First-principles data

Pb3ZnSTe2Se in Pm | r2SCAN+rVV10+SOC | Pb₃ZnSTe₃–Pb₃ZnSSe₃ mixing energy (Amm2 endmembers as reference): 11.76 meV atom⁻¹